DFT results

LDA run on TiSi, film with its surfaces parallel to the (010) planes, about 8 Å thick, with Nb for the outermost Ti finished: density of states within about 0.2 eV of the Fermi level = 0.814 states/eV per atom